First-principles data

According to PET-OMat-S (machine-learned potential), orthorhombic HgPb₂Te₃ (Imm2) has a B_0 of 18 GPa.
According to DFT (PBEsol), orthorhombic Ga₄P₃As (Amm2) has a B_0 of 81 GPa.
In experiments on Ag (Fm-3m), the bulk modulus is 103 GPa (fcc, isothermal). At the DFT (PBEsol) level, fcc Ag shows a B_0 of 119 GPa.
According to PET-MAD-S 1.6 (machine-learned potential), monoclinic Pt₃IrSi₄ (Pm) has a B_0 of 167 GPa.